First-principles data

Within r2SCAN, a Ga atom (bonded to 5 O; 3.66 Å from the defect) at interstitial H (charge +1; as a hydroxyl; nearest metals Ga at 2.4 Å, In at 2.5 Å, Ga at 2.5 Å, Zn at 2.6 Å and Ga at 2.9 Å) in amorphous 2:2:1 indium-gallium-zinc oxide (remark: not checked against measurements; a learned potential made the glass; without the cell's charged background, about 0.2 eV higher per unit of positive charge; with the core hole its sign may differ) is found to have a Ga 1s BE shift (initial state only) vs. mean Ga BE of the defect-free film of -0.22 eV and a Ga 1s binding energy shift in the initial-state approximation, relative to the same atom without the defect of 0.13 eV. Within r2SCAN, a Ga atom (bonded to 4 O; 3.70 Å from the defect) at an O vacancy holding one H (charge +1; as H on metal; the missing O was bonded to 3 In and 1 Zn; nearest metals Zn at 1.8 Å, In at 2.1 Å, In at 2.5 Å, In at 2.6 Å and Zn at 3.6 Å) in amorphous 3:1:2 indium-gallium-zinc oxide (remark: not checked against measurements; a learned potential made the glass; without the cell's charged background, about 0.2 eV higher per unit of positive charge; with the core hole its sign may differ) is found to have a Ga 1s BE shift (initial state only) vs. mean Ga BE of the defect-free film of 0.11 eV and a Ga 1s binding energy shift in the initial-state approximation, relative to the same atom without the defect of 0.16 eV. Within r2SCAN, a Ga atom (neighbours O at 1.82, 1.83, 1.89 and 1.90 Å; nearest metal Ga at 2.81 Å) in amorphous phase of InGaZnO₄ (270 K/ps quench) (sample 6, generated by quenching, no defect introduced) (remark: not checked against measurements; a learned potential made the glass) is found to have a Ga 1s BE shift (initial state only) vs. mean Ga BE of the defect-free film of -0.04 eV. Within r2SCAN, a Ga atom (with a share of the trapped electrons; neighbours O at 1.81, 1.87 and 1.90 Å; nearest metal Zn at 2.40 Å; 4.15 Å from the defect) at interstitial H (charge -1; as a hydroxyl; nearest metals Zn at 2.2 Å, Ga at 2.3 Å, Zn at 2.5 Å, Zn at 2.6 Å and Zn at 2.7 Å) in a-GaZnO (Ga:Zn = 1:5) (remark: not checked against measurements; a learned potential made the glass; metals trap two of the electrons, and in HSE06 such forms are almost never as stable as charge +1; includes a lasting rearrangement of the glass; without the cell's charged background, about 0.2 eV higher per unit of positive charge; with the core hole its sign may differ) is found to have a Ga 1s BE shift (initial state only) vs. mean Ga BE of the defect-free film of -0.59 eV and a Ga 1s binding energy shift in the initial-state approximation, relative to the same atom without the defect of -1.13 eV. Within r2SCAN, a Ga atom (bonded to 4 O; 2.58 Å from the defect) at an O vacancy holding one H (charge +1; as H on metal; the missing O was bonded to 3 Ga; nearest metals Ga at 1.7 Å, Ga at 2.5 Å, Ga at 2.6 Å, Ga at 3.6 Å and Ga at 3.6 Å) in amorphous Ga₂O₃ (remark: not checked against measurements; a learned potential made the glass; includes a lasting rearrangement of the glass; without the cell's charged background, about 0.2 eV higher per unit of positive charge; with the core hole its sign may differ) is found to have a Ga 1s BE shift (initial state only) vs. mean Ga BE of the defect-free film of 0.26 eV and a Ga 1s binding energy shift in the initial-state approximation, relative to the same atom without the defect of 0.01 eV. Within r2SCAN, a Ga atom (with a share of the trapped electrons; neighbours O at 1.88, 1.90 and 1.94 Å; nearest metal Ga at 2.36 Å; 1.5 Å from the defect) at an O vacancy (charge 0; the missing O was bonded to 3 Ga; nearest metals Ga at 1.5 Å, Ga at 1.7 Å, Ga at 2.7 Å, Zn at 3.1 Å and Zn at 3.2 Å) in a-GaZnO (Ga:Zn = 1:1) (remark: not checked against measurements; a learned potential made the glass; with the core hole its sign may differ) is found to have a Ga 1s BE shift (initial state only) vs. mean Ga BE of the defect-free film of 0.09 eV and a Ga 1s binding energy shift in the initial-state approximation, relative to the same atom without the defect of -0.02 eV. Within r2SCAN, a Ga atom (bonded to 4 O; 2.99 Å from the defect) at an O vacancy holding one H (charge +1; as H on metal; the missing O was bonded to 1 In and 2 Ga; nearest metals Ga at 1.8 Å, In at 2.0 Å, Ga at 2.7 Å, Ga at 3.0 Å and In at 3.2 Å) in a-InGaO (In:Ga = 1:1) (remark: not checked against measurements; a learned potential made the glass; without the cell's charged background, about 0.2 eV higher per unit of positive charge; with the core hole its sign may differ) is found to have a Ga 1s BE shift (initial state only) vs. mean Ga BE of the defect-free film of -0.10 eV and a Ga 1s binding energy shift in the initial-state approximation, relative to the same atom without the defect of 0.00 eV. Within r2SCAN, a Ga atom (bonded to 4 O; 3.37 Å from the defect) at interstitial H (charge +1; as a hydroxyl; nearest metals Ga at 2.5 Å, In at 2.7 Å, Ga at 2.8 Å, In at 3.1 Å and Ga at 3.2 Å) in amorphous 1:4:1 indium-gallium-zinc oxide (remark: not checked against measurements; a learned potential made the glass; without the cell's charged background, about 0.2 eV higher per unit of positive charge; with the core hole its sign may differ) is found to have a Ga 1s BE shift (initial state only) vs. mean Ga BE of the defect-free film of 0.10 eV and a Ga 1s binding energy shift in the initial-state approximation, relative to the same atom without the defect of 0.08 eV. Within r2SCAN, a Ga atom (bonded to 4 O; 3.71 Å from the defect) at an O vacancy holding two H (charge 0; as two H on metals; the missing O was bonded to 1 Ga and 3 Zn; nearest metals Ga at 1.9 Å, Zn at 2.0 Å, Zn at 2.0 Å, Zn at 2.3 Å and Ga at 3.4 Å) in amorphous 1:3:6 indium-gallium-zinc oxide (remark: not checked against measurements; a learned potential made the glass; with the core hole its sign may differ) is found to have a Ga 1s BE shift (initial state only) vs. mean Ga BE of the defect-free film of -0.19 eV and a Ga 1s binding energy shift in the initial-state approximation, relative to the same atom without the defect of -0.03 eV. A Ga atom (neighbours O at 1.84, 1.84 and 1.86 Å; H at 1.66 Å; nearest metal In at 3.01 Å; 1.66 Å from the defect) at an O vacancy holding one H (charge +1; as H on metal; the missing O was bonded to 1 In, 1 Ga and 1 Zn; nearest metals Ga at 1.8 Å, In at 2.1 Å, Zn at 2.5 Å, Ga at 2.8 Å and Zn at 3.4 Å) in amorphous In-Ga-Zn oxide (In:Ga:Zn = 1:2:1) was studied in r2SCAN (remark: not checked against measurements; a learned potential made the glass; without the cell's charged background, about 0.2 eV higher per unit of positive charge; with the core hole its sign may differ), where its Ga 1s BE shift (initial state only) vs. mean Ga BE of the defect-free film equals 0.30 eV and its Ga 1s binding energy shift in the initial-state approximation, relative to the same atom without the defect equals 0.63 eV. Within r2SCAN, a Ga atom (bonded to 5 O; 2.88 Å from the defect) at interstitial H (charge -1; as a hydroxyl; nearest metals Ga at 2.4 Å, Zn at 2.4 Å, Ga at 2.7 Å, Ga at 2.9 Å and Ga at 2.9 Å) in a-GaZnO (Ga:Zn = 2:1) (remark: not checked against measurements; a learned potential made the glass; metals trap two of the electrons, and in HSE06 such forms are almost never as stable as charge +1; includes a lasting rearrangement of the glass; without the cell's charged background, about 0.2 eV higher per unit of positive charge; with the core hole its sign may differ) is found to have a Ga 1s BE shift (initial state only) vs. mean Ga BE of the defect-free film of 0.09 eV and a Ga 1s binding energy shift in the initial-state approximation, relative to the same atom without the defect of 0.13 eV. A Ga atom (with a share of the trapped electrons; neighbours O at 1.85, 1.96 and 1.98 Å; nearest metal Zn at 2.46 Å; 2.91 Å from the defect) at an O vacancy holding one H (charge -1; as H on metal; the missing O was bonded to 2 In and 1 Ga; nearest metals In at 1.9 Å, In at 2.1 Å, Ga at 2.9 Å, In at 3.1 Å and Ga at 3.2 Å) in amorphous 4:2:3 indium-gallium-zinc oxide was studied in r2SCAN (remark: not checked against measurements; a learned potential made the glass; it may ionize in a larger cell; metals trap two of the electrons, and in HSE06 such forms are almost never as stable as charge +1; includes a lasting rearrangement of the glass; without the cell's charged background, about 0.2 eV higher per unit of positive charge; with the core hole its sign may differ), where its Ga 1s BE shift (initial state only) vs. mean Ga BE of the defect-free film equals 0.13 eV and its Ga 1s binding energy shift in the initial-state approximation, relative to the same atom without the defect equals 0.13 eV. Within r2SCAN, a Ga atom (bonded to 4 O; 2.78 Å from the defect) at an O vacancy (charge +2; the missing O was bonded to 1 Ga and 2 Zn; nearest metals Zn at 2.4 Å, Zn at 2.6 Å, Ga at 2.8 Å, Ga at 3.4 Å and Ga at 3.4 Å) in amorphous In-Ga-Zn oxide (In:Ga:Zn = 1:3:2) (remark: not checked against measurements; a learned potential made the glass; without the cell's charged background, about 0.2 eV higher per unit of positive charge; with the core hole its sign may differ) is found to have a Ga 1s BE shift (initial state only) vs. mean Ga BE of the defect-free film of 0.60 eV and a Ga 1s binding energy shift in the initial-state approximation, relative to the same atom without the defect of 0.51 eV. Within r2SCAN, a Ga atom (bonded to 4 O; 1.64 Å from the defect) at an O vacancy (charge +2; the missing O was bonded to 3 In and 1 Ga; nearest metals Ga at 1.6 Å, In at 2.1 Å, In at 2.5 Å, In at 2.8 Å and In at 3.3 Å) in amorphous 4:1:1 indium-gallium-zinc oxide (remark: not checked against measurements; a learned potential made the glass; without the cell's charged background, about 0.2 eV higher per unit of positive charge; with the core hole its sign may differ) is found to have a Ga 1s BE shift (initial state only) vs. mean Ga BE of the defect-free film of 0.25 eV and a Ga 1s binding energy shift in the initial-state approximation, relative to the same atom without the defect of 0.40 eV. Within r2SCAN, a Ga atom (bonded to 4 O; 3.79 Å from the defect) at an O vacancy (charge +2; the missing O was bonded to 1 In, 1 Ga and 2 Zn; nearest metals Ga at 2.0 Å, Zn at 2.1 Å, Zn at 2.6 Å, In at 2.7 Å and Zn at 3.2 Å) in amorphous 1:1:4 indium-gallium-zinc oxide (remark: not checked against measurements; a learned potential made the glass; includes a lasting rearrangement of the glass; without the cell's charged background, about 0.2 eV higher per unit of positive charge; with the core hole its sign may differ) is found to have a Ga 1s BE shift (initial state only) vs. mean Ga BE of the defect-free film of 0.68 eV and a Ga 1s binding energy shift in the initial-state approximation, relative to the same atom without the defect of 0.47 eV. Within r2SCAN, a Ga atom (with a share of the trapped electrons; neighbours O at 1.84, 1.95 and 1.95 Å; nearest metal Ga at 2.41 Å; 2.42 Å from the defect) at interstitial H (charge -1; as a hydroxyl; nearest metals Ga at 2.3 Å, Ga at 2.4 Å, Ga at 2.4 Å, Ga at 2.9 Å and Ga at 3.0 Å) in a-GaZnO (Ga:Zn = 5:1) (remark: not checked against measurements; a learned potential made the glass; metals trap two of the electrons, and in HSE06 such forms are almost never as stable as charge +1; without the cell's charged background, about 0.2 eV higher per unit of positive charge; with the core hole its sign may differ) is found to have a Ga 1s BE shift (initial state only) vs. mean Ga BE of the defect-free film of -0.45 eV and a Ga 1s binding energy shift in the initial-state approximation, relative to the same atom without the defect of 0.15 eV. A Ga atom (neighbours O at 1.89, 1.91, 2.02, 2.03, 2.10 and 2.23 Å; nearest metal Ga at 2.99 Å; 2.65 Å from the defect) at interstitial H (charge +1; as a hydroxyl; nearest metals Ga at 2.5 Å, Ga at 2.6 Å, Ga at 2.6 Å, In at 2.8 Å and In at 2.9 Å) in a-InGaO (In:Ga = 2:1) was studied in r2SCAN (remark: not checked against measurements; a learned potential made the glass; without the cell's charged background, about 0.2 eV higher per unit of positive charge; with the core hole its sign may differ), where its Ga 1s BE shift (initial state only) vs. mean Ga BE of the defect-free film equals 0.28 eV and its Ga 1s binding energy shift in the initial-state approximation, relative to the same atom without the defect equals 0.27 eV. A Ga atom (bonded to 4 O; 3.42 Å from the defect) at interstitial H (charge -1; as H on metal; nearest metals In at 1.8 Å, In at 1.9 Å, Ga at 3.1 Å, In at 3.2 Å and In at 3.4 Å) in amorphous In-Ga oxide (In:Ga = 3:1) was studied in r2SCAN (remark: not checked against measurements; a learned potential made the glass; usually not the lowest form at this charge; includes a lasting rearrangement of the glass; without the cell's charged background, about 0.2 eV higher per unit of positive charge; with the core hole its sign may differ), where its Ga 1s BE shift (initial state only) vs. mean Ga BE of the defect-free film equals -0.20 eV and its Ga 1s binding energy shift in the initial-state approximation, relative to the same atom without the defect equals 0.05 eV. A Ga atom (bonded to 4 O; 2.88 Å from the defect) at an O vacancy holding one H (charge -1; as H on metal; the missing O was bonded to 1 In and 3 Ga; nearest metals In at 2.0 Å, Ga at 2.1 Å, Ga at 2.2 Å, Ga at 2.4 Å and Ga at 3.2 Å) in a-InGaO (In:Ga = 1:2) was studied in r2SCAN (remark: not checked against measurements; a learned potential made the glass; metals trap two of the electrons, and in HSE06 such forms are almost never as stable as charge +1; without the cell's charged background, about 0.2 eV higher per unit of positive charge; with the core hole its sign may differ), where its Ga 1s BE shift (initial state only) vs. mean Ga BE of the defect-free film equals 0.21 eV and its Ga 1s binding energy shift in the initial-state approximation, relative to the same atom without the defect equals -0.23 eV. Within r2SCAN, a Ga atom (with a share of the trapped electrons; neighbours O at 1.81, 1.93 and 1.93 Å; nearest metal Ga at 2.52 Å; 1.5 Å from the defect) at an O vacancy (charge 0; the missing O was bonded to 2 Ga and 1 Zn; nearest metals Ga at 1.5 Å, Ga at 1.6 Å, Zn at 2.0 Å, Zn at 2.7 Å and Zn at 3.6 Å) in a-GaZnO (Ga:Zn = 1:2) (remark: not checked against measurements; a learned potential made the glass; with the core hole its sign may differ) is found to have a Ga 1s BE shift (initial state only) vs. mean Ga BE of the defect-free film of 0.34 eV and a Ga 1s binding energy shift in the initial-state approximation, relative to the same atom without the defect of 0.15 eV. Within r2SCAN, a Ga atom (bonded to 4 O; 3.90 Å from the defect) at interstitial H (charge +1; as a hydroxyl; nearest metals Ga at 2.5 Å, In at 2.7 Å, In at 3.0 Å, In at 3.3 Å and Zn at 3.5 Å) in amorphous 2:1:1 indium-gallium-zinc oxide (remark: not checked against measurements; a learned potential made the glass; without the cell's charged background, about 0.2 eV higher per unit of positive charge; with the core hole its sign may differ) is found to have a Ga 1s BE shift (initial state only) vs. mean Ga BE of the defect-free film of -0.18 eV and a Ga 1s binding energy shift in the initial-state approximation, relative to the same atom without the defect of 0.12 eV. Within r2SCAN, a Ga atom (bonded to 4 O; 3.35 Å from the defect) at an O vacancy holding one H (charge +1; as H on metal; the missing O was bonded to 1 Ga and 2 Zn; nearest metals Ga at 1.9 Å, Zn at 2.0 Å, Zn at 2.3 Å, In at 3.0 Å and Ga at 3.4 Å) in amorphous 5:1:3 indium-gallium-zinc oxide (remark: not checked against measurements; a learned potential made the glass; without the cell's charged background, about 0.2 eV higher per unit of positive charge; with the core hole its sign may differ) is found to have a Ga 1s BE shift (initial state only) vs. mean Ga BE of the defect-free film of -0.14 eV and a Ga 1s binding energy shift in the initial-state approximation, relative to the same atom without the defect of 0.05 eV. Within r2SCAN, a Ga atom (bonded to 4 O; 3.78 Å from the defect) at interstitial H (charge +1; as a hydroxyl; nearest metals Zn at 2.6 Å, Ga at 2.7 Å, Zn at 2.8 Å, Zn at 2.8 Å and In at 2.9 Å) in amorphous 5:1:6 indium-gallium-zinc oxide (remark: not checked against measurements; a learned potential made the glass; without the cell's charged background, about 0.2 eV higher per unit of positive charge; with the core hole its sign may differ) is found to have a Ga 1s BE shift (initial state only) vs. mean Ga BE of the defect-free film of 0.08 eV and a Ga 1s binding energy shift in the initial-state approximation, relative to the same atom without the defect of 0.14 eV.